Simulation summary

Calculations on orthorhombic CaCoGa4 [Pmma, orthorhombic] with DFT (r2SCAN) yield a Drude plasma energy ħΩ_p of 3.63 eV, a Fermi velocity vF (rms) of 5.67 ×10⁵ m/s, a ρ0 × λ of 22.7 ×10⁻¹⁶ Ω m², a smallest intraband plasma frequency of 3.09 eV, a maximum plasma frequency of 4.30 eV and a ρ × λ (best axis) of 16.0 ×10⁻¹⁶ Ω m².
Calculations on tetragonal Zr2VAg [P4/mmm, tetragonal] with DFT (r2SCAN) yield a Drude plasma energy ħΩ_p of 3.22 eV, a Fermi velocity vF (rms) of 3.13 ×10⁵ m/s, a ρ0 × λ of 15.7 ×10⁻¹⁶ Ω m², a smallest intraband plasma frequency of 2.48 eV, a maximum plasma frequency of 3.53 eV and a ρ × λ (best axis) of 12.9 ×10⁻¹⁶ Ω m².
Calculations on monoclinic Y6PN2S3 [C2/m, monoclinic] with DFT (r2SCAN) yield a Drude plasma energy ħΩ_p of 3.31 eV, a Fermi velocity vF (rms) of 5.29 ×10⁵ m/s, a ρ0 × λ of 25.4 ×10⁻¹⁶ Ω m², a smallest intraband plasma frequency of 3.02 eV, a maximum plasma frequency of 3.51 eV and a ρ × λ (best axis) of 22.1 ×10⁻¹⁶ Ω m².
Calculations on Ca2Pt4Zn3Ge [P-4m2] with DFT (r2SCAN) yield a Drude plasma energy ħΩ_p of 4.42 eV, a Fermi velocity vF (rms) of 6.42 ×10⁵ m/s, a ρ0 × λ of 16.7 ×10⁻¹⁶ Ω m², a smallest intraband plasma frequency of 3.37 eV, a maximum plasma frequency of 4.87 eV and a ρ × λ (best axis) of 13.9 ×10⁻¹⁶ Ω m².